Computed values

r²SCAN run on film of Al₀.₈In₀.₂O₁.₅ on GaN (remark: a learned potential made the glass) finished: insulator density = 3.860 g cm⁻³, insulator ε_∞ = 2.998
r²SCAN run on film of Sc₀.₈Ta₀.₂O₁.₇ on GaN (remark: a learned potential made the glass) finished: insulator density = 4.777 g cm⁻³, insulator ε_∞ = 4.193
r²SCAN run on film of Ba₂Sc₂O₅ on SiGe₃ (remark: a learned potential made the glass; this method failed its lab check) finished: insulator density = 4.424 g cm⁻³, insulator ε_∞ = 3.556
r²SCAN run on film of Nb₀.₈La₀.₂O₂.₃ on GaN (remark: a learned potential made the glass) finished: insulator density = 4.329 g cm⁻³, insulator ε_∞ = 3.998
r²SCAN run on film of Al₀.₈La₀.₂O₁.₅ on 4H-SiC (remark: a learned potential made the glass) finished: insulator density = 3.713 g cm⁻³, insulator ε_∞ = 2.930
r²SCAN run on film of Sr₀.₈Hf₀.₂O₁.₂ on InGaP₂ (remark: a learned potential made the glass; this method failed its lab check) finished: insulator density = 5.081 g cm⁻³, insulator ε_∞ = 3.273
r²SCAN run on amorphous Sc0.7Mg0.3O1.35 on 4H-SiC (remark: a learned potential made the glass) finished: insulator density = 3.499 g cm⁻³, insulator ε_∞ = 3.841
r²SCAN run on amorphous Al0.7Y0.3O1.5 on SiGe (remark: a learned potential made the glass; this method failed its lab check) finished: insulator density = 3.710 g cm⁻³, insulator ε_∞ = 3.046